Computed values

[DFT-LDA] Ta2Co in I4/mcm, no. 140, Co-site Ni (Ni_Co), 1/8 substitution: electronic density of states near the Fermi level (within about 0.4 eV) = 0.925 states/eV per atom
[r2SCAN meta-GGA] stannite-type CZGeS, Cu-site Si (Si_Cu), 1/10 substitution: lattice parameter a = 5.335 Å, c = 10.74 Å, ⟨d⟩ from the doped site to its 4 NNs = 2.150 Å, per-atom volume change ΔV/V0 = 3.195 %